r2SCAN+U+rVV10 gives Ni4(Se2O7)(SeO4)3 [No. 38] a computed lowest direct bandgap of 3.25 eV and a computed band gap including spin-orbit coupling of 2.99 eV.

B3LYP gives Pt7RhO15F [P31] a net magnetic moment μ of 0.00 μ_B/atom.

r²SCAN predicts that the (010) Sr2PaN3 surface [No. 70] has a surface energy γ of 0.71 J m-2.

HSE06 gives Tb2Te2Se [No. 62] (remark: 4f levels left out) a computed bandgap energy of 0.82 eV.

a learned potential, on a structure that the potential relaxed and DFT didn't gives Ba2Sr2NiCu4Ga [P21/m] a MLIP-relaxed volume (no DFT relaxation) of 26.76 Å³/atom, an energy of formation ΔEf from a machine-learned interatomic potential at the geometry optimized with that potential rather than DFT of -0.085 eV atom⁻¹ and a ΔE_MLIP vs. competing phases (MLIP-relaxed, not DFT-relaxed) of 65 meV atom⁻¹.

r2SCAN+rVV10 gives Ir4Ge3Sb6Se3 [No. 148] a net magnetic moment μ of 0.00 μ_B/atom.

r²SCAN gives the (111) Na8Al6HSi6O26F surface [No. 1] (remark: may be polar) a surface energy γ of 1.11 J m-2.

r²SCAN predicts that Sr3N2H4 [No. 12] has a computed lowest direct bandgap of 2.70 eV and a computed band gap including spin-orbit coupling of 1.99 eV.

r2SCAN+rVV10 gives MgIn10Se8S8 [R-3m] a density ρ of 5.17 g/cm3 and a cohesive energy (E_coh) of 3.51 eV atom⁻¹.

HSE06 gives Al3F11 [No. 15] a computed lowest direct bandgap of 6.94 eV.

r²SCAN predicts that the point defect V_Cd⁰ in K2CdO2 [No. 60] has a change in total supercell magnetisation on introducing a vacancy of 2 μ_B.

r²SCAN predicts that NaMg6AlGe3O13(OH)F [No. 2] has a bulk modulus B of 70 GPa.